DFT results

Task: estimate the transition-state theory on rev-vdW-DF2//r2SCAN+rVV10 result for butylamine adsorbed on pristine TiN(100) (1.16 nm² surface unit cell) (remark: not checked against measurements).
Answer: Ea(molecular desorption, 250 °C) in the Arrhenius rate law 1.08 eV, log10(k_des/s⁻¹) for molecular desorption at 150 °C 5.0, log10(k_des/s⁻¹) for molecular desorption at 250 °C 7.5, log10(k_des/s⁻¹) for molecular desorption at 350 °C 9.2 and log10(k_des/s⁻¹) for molecular desorption at 450 °C 10.3

Task: estimate the B3LYP-D4/C-PCM result for the second transition state in the aqueous cleavage of the Si-O bond of Si(OH)F2-OSiH3 (a cluster model of SiO2) by water (helped by HF) (3 further explicit waters, etchant at 1 mol/L, associative path; at this point: 3 H transfers).
Answer: Si–O distance to the leaving group 1.649 Å and imaginary frequency (absolute value) 492 cm-1

Task: estimate the PBEsol + Boltzmann transport with a constant mean free path result for Ni2CuSb (Fm-3m) (r2SCAN structure) (remark: not checked against measurements; the lattice has imaginary phonons at 295 K in one or more functionals).
Answer: [ρ(B) − ρ(0)]/ρ(0) (orbital, B ⊥ J, mean of three axes, Bλ = 100 T nm) 0.39 %, [ρ(B) − ρ(0)]/ρ(0) (orbital, B ⊥ J, mean of three axes, Bλ = 1000 T nm) 14 %, longitudinal orbital MR (three-axis average, field × mean free path = 100 T nm) 0.20 % and longitudinal orbital MR (three-axis average, field × mean free path = 1000 T nm) 7.4 %

Q: What does r2SCAN give for interstitial O at the coincidence interface of Al3Sc(111) with O-terminated α-quartz SiO2(0001) (one solute atom per 0.87 nm², matched at 3:4 surface cells, rotated by 30°, SiO2 strained by 1.7% and 1.7%) (remark: this method missed its lab check; an idealized interface, with no sites tried inside the SiO2; the partner has distorted; a lower structure may exist; the conductor would break within itself first; the fracture surfaces are metastable; the bare oxygen-rich face may have a lower form)?
A: The Rice-Wang strengthening energy per solute atom (positive = strengthening, negative = embrittling), solute remaining on the Al3Sc surface is 0.65 eV and the change in interfacial work of separation ΔW_sep per area, solute on the Al3Sc side after fracture is 0.12 J/m2.

Q: What does ωB97M-V//ωB97X-D3(BJ) give for CoHCl2⁻(g) → CoHCl(g) + Cl⁻(g) (remark: not checked against measurements)?
A: The dissociation energy D_0 is 2.46 eV.

Q: What does rev-vdW-DF2//r2SCAN+rVV10 give for the reaction Cl* + H* → HCl(g) (recombinative desorption) at the two atoms of one dimer (Ge-Cl and Ge-H) on 2×1-reconstructed Si(001), otherwise Cl-terminated (surface cell area 2.36 nm²) (remark: not checked against measurements)?
A: The energy change of reaction, final state = separated products is 1.75 eV, the ΔE_rxn (adsorbed products, before desorption) is 1.33 eV and the E_des of the gaseous product is 0.42 eV.

Task: estimate the HSE06 ΔSCF on r2SCAN+rVV10 geometries result for a C atom (bonded to 3 H and C; the highest in binding energy of 3 such) of gaseous di-sec-butylamine (HNsBu2) (isolated-molecule calculation).
Answer: C 1s binding energy (referenced to the vacuum level, calibrated to one measured line) 290.53 eV and C 1s core-level shift with respect to C bound to 4 H atoms in gaseous CH4 -0.31 eV

Q: What does r2SCAN-D4//ωB97X-D3(BJ) give for dissociative attachment of a free electron to an isolated NiH molecule producing Ni and H⁻ (remark: not checked against measurements; the double hybrid and the other functionals disagree; an electronic state is unsure)?
A: The thermochemical onset at 0 K is 2.12 eV.

Q: What does r2SCAN+rVV10 give for the reaction O-H* + Hf(MeCp)2Me(OMe) → O-Hf(MeCp)2(OMe)* + CH4 (Hf(MeCp)2Me(OMe) = methoxo(methyl)bis(methylcyclopentadienyl)hafnium) at a full inhibitor layer of butylphosphonic acid (bound by BuPO3H2 + OH* → PC4H10O3* + H2O; 3.3 per nm²), less one molecule per cell, on a-HfO2 (6.7 OH/nm²) (1.19 nm² surface unit cell) (remark: an unconfirmed saddle; one patch of a glass that a learned potential made)?
A: The reacting H···C separation at the transition state is 1.32 Å, the reacting Hf···O separation at the transition state is 3.68 Å, the reacting O···H separation at the transition state is 1.37 Å and the reacting Hf···C separation at the transition state is 2.37 Å.

Q: What does PBEsol give for Ti substituting for Si at the coincidence interface of C54 TiSi2(001) with Ti-terminated TiN(111) (interfacial area of 1.38 nm² per antisite, 7:19 surface-cell matching, rotated 4.2°, strains of -3.1% and -3.6% applied to TiN, a the shortest and c the longest lattice axis) (remark: the same calculation in r2SCAN missed its lab check; an idealized interface, with no sites tried inside the TiN; a lower, rearranged form isn't counted; the host has moments that may be an artifact; the interface was relaxed in a higher electronic state; the conductor would break within itself first)?
A: The work-of-separation change per antisite atom, Rice–Wang, TiN fracture surface (embrittling if negative) is 1.40 eV.

Task: estimate the scalar-relativistic r2SCAN result for an isolated neutral N–Sn atom pair (lowest electronic state identified).
Answer: highest occupied molecular orbital energy at a separation of 0.15 Å -2.70 eV, highest occupied molecular orbital energy at a separation of 0.2 Å -4.91 eV, highest occupied molecular orbital energy at a separation of 0.25 Å -4.58 eV, highest occupied molecular orbital energy at a separation of 0.3 Å -4.35 eV, highest occupied molecular orbital energy at a separation of 0.35 Å -3.87 eV and highest occupied molecular orbital energy at a separation of 0.4 Å -2.59 eV

Q: What does PBEsol ΔSCF on r2SCAN+rVV10 geometries give for a Si atom (bonded to 2 Cl, and to O of the surface) of intact adsorbed SiCl2 on hydroxylated α-Al2O3(0001) slab carrying 15.3 bridging OH groups per square nanometer of surface (coverage 0.73 × 10¹⁴ cm⁻²) (remark: its lab check passed, but had no case like this)?
A: The Si 2p3/2 core-level binding energy (CLBE, from the surface's pre-adsorption vacuum level, aligned to one measured peak) is 105.87 eV.

Task: estimate the HSE06 result for Li on Zn's site next to a vacancy of O in InGaZnO4 (P2/m) (Ga and Zn ordered in rows, charge 0, spin 1/2, on the O site with 3 In and 1 Zn at a mean 2.12 Å, about Cs symmetry, nucleus: In with 5 O at 2.13 to 2.21 Å, 3.38 Å from the atom with the most spin, mean of 2 alike) (remark: this charge is never the stable one; the isotropic part lacks core polarization).
Answer: Fermi contact hyperfine parameter a of ¹¹⁵In 975 MHz and axial hyperfine parameter b for indium-115 (with A∥ = a + 2b) 28.3 MHz

Q: What does ωB97X-D3(BJ) give for the gas-phase silylation reaction Al(CH3)2Cl + SiH4 → Al(SiH3)(CH3)Cl + CH4?
A: The ΔSr(T = 298 K, P = 1 bar) is 6.0 J/(mol K) and the ΔZPE_rxn is 6.6 kJ/mol.

Q: What does RPBE//r2SCAN+rVV10 give for the removal of one surface atom as GaF3(g) on initially bare GaN(10-10), after adsorbing 4.1 HF per nm² (0.99 nm² cell) (remark: not checked against measurements; an upper bound)?
A: The removal energy of the most easily removed site found, with surface species providing any ligands is 5.23 eV.

Task: estimate the r2SCAN ΔSCF on r2SCAN+rVV10 geometries result for a surface Ga atom (bonded to 4 O; 0.4 Å below the surface's top heavy atom; one of 4 alike) of clean β-Ga2O3(010) surface (remark: its lab check passed, but had no case like this; the surface is metastable, as it has a lower form).
Answer: Ga 2p3/2 core-level shift with respect to the substrate line 0.20 eV, Ga 2p3/2 BE shift from the substrate line (initial-state part only) 0.18 eV and Ga 2p3/2 final-state shift vs. the substrate line 0.02 eV

Task: estimate the PBEsol + non-self-consistent spin-orbit coupling on rescaled r2SCAN geometries result for a substrate-free layer, 1.37 nm thick, parallel to the (111) plane of cubic Mo (Im-3m) (15-layer slab at 300 K, current in the [1-21] direction) (remark: not checked against measurements).
Answer: conductance per unit width in the ballistic limit 8.83 G₀/nm, Sharvin conductance per unit area 0.505 ×10¹⁵ S/m², ballistic conductance per unit area relative to bulk 0.399 and conductivity relative to bulk at the same constant relaxation time 0.134

Task: estimate the r2SCAN result for an O atom (bonded to 4 In and 1 Zn; 2.93 Å from the defect) at an O vacancy holding one H (charge +1; as H on metal; the missing O was bonded to 2 In and 2 Zn; nearest metals Zn at 1.8 Å, In at 2.2 Å, Zn at 2.6 Å, In at 3.1 Å and Ga at 3.1 Å) in a-In–Ga–Zn–O with cation ratio In:Ga:Zn = 3:1:1 (remark: not checked against measurements; a learned potential made the glass; without the cell's charged background, about 0.2 eV higher per unit of positive charge; with the core hole its sign may differ).
Answer: initial-state contribution to the O 1s binding energy shift from the average over O atoms in the defect-free film -0.32 eV and initial-state contribution to the O 1s binding energy shift, referenced to the same atom with no defect present 0.22 eV

Task: estimate the PBEsol ΔSCF on r2SCAN+rVV10 geometries result for a C atom (bonded to 3 H and C) of intact adsorbed EtOH on bare Cu(111) slab (coverage 1.14 × 10¹⁴ cm⁻²) (remark: the hole is probably overscreened in this small cell).
Answer: C 1s binding energy (referenced to the Fermi level, calibrated to one measured line) 285.01 eV

Task: estimate the B3LYP-D4/C-PCM result for the intermediate in the aqueous oxidation of the Si-Si bond of SiH2(OH)-SiH3 (a cluster model of silicon) by peracetic acid (3 further explicit waters, etchant at 1 mol/L, multistep oxidation; at this point: adduct).
Answer: internuclear distance of the scissile Si–Si bond to the leaving group 2.376 Å

Q: What does transition-state theory on r2SCAN+rVV10 give for the reaction Si-O + NH3 → Si-NH2 + H-O of one molecule with one Si-O bond in Al2SiO5 in the amorphous state (single site chosen for a low-energy product: bond length 1.6 Å, Si under attack bound to 4 O, departing O bound to 1 Si and 1 Al with a bond angle of 156°) (remark: not checked against measurements; a learned potential made the glass; other bonds change too; the highest of 3 saddles; includes the molecule's move from another atom, where it may react more easily; rough, as the saddle's unstable mode wasn't resolved; a higher saddle may lie on the way; no tunnelling or back reaction)?
A: The log₁₀(k0/s⁻¹) at 25 °C, with the zero-point term absorbed into the prefactor k0 is 12.4, the log₁₀(k0/s⁻¹) at 400 °C, with the zero-point term absorbed into the prefactor k0 is 12.2 and the log₁₀(k0/s⁻¹) at 900 °C, with the zero-point term absorbed into the prefactor k0 is 12.0.

Q: What does rev-vdW-DF2 on r2SCAN+rVV10 geometries give for one Ne atom in organosilicate glass (SiCOH) with CH3/Si = 2/3 (Si27C18O45H54 model) (guest in the most stable position of one cell, its centre 2.87 Å from the nearest atom of the empty glass, nearest guest–host pair Ne–H at 2.90 Å) (remark: not checked against measurements; the glass is a bond-switching model)?
A: The dissolution energy (referenced to the free gas, negative if favorable) is -0.12 eV.

Q: What does r2SCAN+rVV10 give for a polar tetragonal (P4mm) BaTiO3(001) slab between the (001) faces of two short-circuited iron electrodes (17 cation planes thick, ending in TiO2, bcc Fe strained to fit the film, abrupt single-domain model, planes counted from the interface that the polarization points away from) (remark: not checked against measurements)?
A: The PDOS of cation plane 1 at the Fermi level is 0.77 per eV per cation, the PDOS of cation plane 2 at the Fermi level is 0.0069 per eV per cation, the PDOS of cation plane 3 at the Fermi level is 0.085 per eV per cation, the PDOS of cation plane 4 at the Fermi level is 0.00096 per eV per cation, the PDOS of cation plane 5 at the Fermi level is 0.018 per eV per cation and the PDOS of cation plane 6 at the Fermi level is 0.00027 per eV per cation.

Task: estimate the rev-vdW-DF2 result for Hf(NEtMe)4 adsorbed on bare cubic TaN(100), distorted (intact molecule, surface coverage 0.65 nm^-2) (remark: the thin slab distorts; the surface is metastable, as it has a lower form).
Answer: shortest adsorbate–surface Hf–N distance 2.11 Å

Q: What does HSE06-D3//r2SCAN+rVV10 give for adsorbed AlCl3 on β-Si3N4(10-10) with surface densities of 4.5 nm⁻² NH2 and 4.5 nm⁻² NH (intact molecule, surface coverage 0.76 nm^-2) (remark: not checked against measurements)?
A: The Ead referenced to 0.5 Al2Cl6 is -2.18 eV.

Q: What does r2SCAN+rVV10 give for the reaction Y(hfac)2* + F* + Hhfac(g) → Y(hfac)3* + HF(g) at a top Y atom (originally bonded to 8 F) on YF3(010) (1.66 nm² cell) (remark: not checked against measurements; a state may be metastable; crowded by its periodic images)?
A: The energy change on ligand uptake is 1.39 eV.

Task: estimate the r2SCAN result for regular In–O bond near the interface between amorphous InGaZn4O7 and amorphous HfO2 on top of it (0.7 Å into the amorphous InGaZn4O7 from interface 2, total charge 0, reaction: among the atoms of In-O + H2O, a step that breaks Zn-O, O-Hf, Hf-O, Hf-O and O-H and forms In-O, Zn-O, Hf-O and O-H) (remark: one path at one site in one model; a more direct path may be much lower; only H's modes are counted; not checked against measurements).
Answer: ΔE_ZPE‡ (forward, H) -0.047 eV, zero-point energy contribution to the forward reaction barrier for deuterium -0.033 eV, zero-point shift of the backward barrier, protium -0.028 eV, ZPE(transition state) − ZPE(final state) for deuterium -0.020 eV, reaction ZPE change, products minus reactants, with ¹H -0.019 eV and ZPE correction to the reaction energy (D) -0.013 eV

Task: estimate the r2SCAN+rVV10 result for an unsupported 6-cation-layer slab model of the brookite TiO2 (210) surface (bare slab, Miller indices for a 9.2 × 5.4 × 5.1 Å cell) (remark: not checked against measurements).
Answer: tensile (+) or compressive (−) surface stress along the cell's 5.12 Å axis -2.84 N/m, surface stress component perpendicular to the 5.12 Å axis (positive in tension) 0.13 N/m and magnitude of the surface stress fxy (x along the 5.12 Å cell edge) 0.00 N/m

Q: What does r2SCAN with HSE06 band edges give for C on Li's site in ferroelectric LiTaO3 (R3c) (remark: the host's gap is unsure)?
A: The ε(3+/+) − Ev is 4.06 eV and the Ec − ε(3+/+) is 1.38 eV.

Q: What does LC-ωPBE-D3(BJ)/SMD//B3LYP-D4 give for H3PO4(aq) + Si(OH)2(OSiH3)2(aq) → Si(OH)2(OSiH3)(OP(O)(OH)2)(aq) + SiH3(OH)(aq) (purely implicit solvation in pure water, undissociated molecules at 1 M) (remark: checked against only a few measurements)?
A: The ΔG at 25 °C is 12.8 kJ/mol.

Task: estimate the optB88-vdW//rev-vdW-DF2 result for SiCl adlayer on the Si-terminated NiSi2 (111) facet (1.15 nm² surface supercell) (remark: not checked against measurements; the surface itself rearranges).
Answer: adsorbate formation energy, averaged over all adsorbates at 6.9/nm², with respect to SiH4(g), HCl(g) and H2(g) -1.14 eV and adsorbate formation energy, averaged over all adsorbates at 7.8/nm², with respect to SiH4(g), HCl(g) and H2(g) -1.11 eV

Task: estimate the r2SCAN result for an H atom (neighbours In at 1.73 Å (which has 4 O), In at 2.20 Å (5 O); nearest O at 2.26 and 2.60 Å) at interstitial H (charge -1; as H on metal; nearest metals In at 1.7 Å, In at 2.2 Å, Zn at 2.3 Å, Zn at 3.4 Å and In at 3.5 Å) in a-In–Ga–Zn–O with cation ratio In:Ga:Zn = 10:1:1 (remark: such values missed their lab check, which had only other elements; a learned potential made the glass; usually not the lowest form at this charge; includes a lasting rearrangement of the glass).
Answer: ²H quadrupole coupling constant C_Q 0.063 MHz and EFG tensor asymmetry 0.17